Computed values

| crystal | symmetry | method | total magnetic moment per atom [Bohr magnetons per atom] |
|---|---|---|---|
| Zr₃₆Al₁₇SiC₁₈ | P6̄m2 | r²SCAN | 0.0 |